{"formula": "Ga2Ag2S3Te", "sg": "No. 5", "case": "under biaxial strain of +3% in the (001) plane", "xc": "DD-RSH-CAM", "theoretical energy band gap [eV]": 2.1}